First-principles data

Cd substituting for Au in Ta4AuSiC2 (space group P-6m2) (1 in 4) was studied in OFR2, where its density of states within about 0.4 eV of the Fermi level equals 0.419 states/eV per atom. Within PBEsol, W substituting for Mn in MnAl6 (space group Cmcm) (1 in 4) is found to have a density of states within about 0.4 eV of the Fermi level of 0.388 states/eV per atom. Iridium substituting for ruthenium (next to 4 Co, 4 Nb and 4 Ru) in tetragonal Ta-Nb-Ru-Co compound TaNbRu$_{3}$Co$_{3}$ (space group P$\bar{4}$m2, no. 115) (8.33% Ir) was studied in LDA, where its density of states within about 0.4 eV of the Fermi level equals 1.120 states/eV per atom. Hf7TiIr4 (space group Cm) (far pair) was studied in PBEsol, where its density of states within about 0.4 eV of the Fermi level equals 0.725 states/eV per atom. Within LDA, ZrCuGeAs (space group P4/nmm) is found to have a density of states within about 0.4 eV of the Fermi level of 0.230 states/eV per atom. Within r2SCAN, a neutral vacancy on the indium sublattice (next to 2 In and 4 Sb) in tetragonal AsIn$_{6}$Sb$_{5}$ (space group P4mm, no. 99) (24-atom cell) is found to have a density of states within about 0.4 eV of the Fermi level of 0.361 states/eV per atom. Within r2SCAN+SOC, a neutral zirconium-on-platinum antisite defect (next to 4 Mg and 4 Zr) in trigonal Mg-Zr-Pt compound Mg$_{2}$ZrPt$_{3}$ (space group P$\bar{3}$m1, no. 164) (36-atom cell) is found to have a density of states within about 0.4 eV of the Fermi level of 0.550 states/eV per atom. orthorhombic Ru-Ni-Al compound Ru$_{3}$NiAl$_{6}$ (space group Amm2, no. 38) was studied in HISS, where its density of states within about 0.4 eV of the Fermi level equals 0.215 states/eV per atom. Within HSE06, hexagonal Y-Pt-Al compound YPt$_{2}$Al$_{3}$ (space group P6/mmm, no. 191) is found to have a density of states within about 0.4 eV of the Fermi level of 0.314 states/eV per atom. A neutral vacancy on the titanium sublattice in tetragonal Ti-V-Sn compound TiV$_{2}$Sn (space group P4$_{2}$/mmc, no. 131) (32-atom cell) was studied in r2SCAN, where its density of states within about 0.4 eV of the Fermi level equals 1.213 states/eV per atom. Within r2SCAN, rock-salt InAs (space group Fm-3m) is found to have a density of states within about 0.4 eV of the Fermi level of 0.461 states/eV per atom. Within PBEsol, triclinic titanium ruthenium silicide Ti$_{6}$RuSi$_{11}$ (space group P1, no. 1) (middle pair) is found to have a density of states within about 0.4 eV of the Fermi level of 0.483 states/eV per atom and an interaction energy of the pair (negative for attraction) of -0.595 eV. monoclinic scandium palladium platinum silicide Sc$_{2}$Pd$_{5}$PtSi (space group Cm, no. 8) was studied in r2SCAN, where its density of states within about 0.4 eV of the Fermi level equals 0.345 states/eV per atom. Within r2SCAN, a neutral Mo vacancy in NbMoN2 (space group Pmma) (32-atom cell) is found to have a density of states within about 0.4 eV of the Fermi level of 0.369 states/eV per atom. rhombohedral silver iridium bromide Ag$_{2}$IrBr$_{6}$ (space group R$\bar{3}$, no. 148) was studied in LDA, where its density of states within about 0.4 eV of the Fermi level equals 0.806 states/eV per atom. Within rev-vdW-DF2, Ti2NbRu6Al3 (space group P-3m1) is found to have a density of states within about 0.4 eV of the Fermi level of 0.702 states/eV per atom.